Simulation summary

r²SCAN run on tetragonal CuCmOS in P4/nmm finished: electron band mass = 0.31 m_0
r²SCAN run on hexagonal CaLaPd4In2 in P-6m2 finished: bulk modulus K = 78 GPa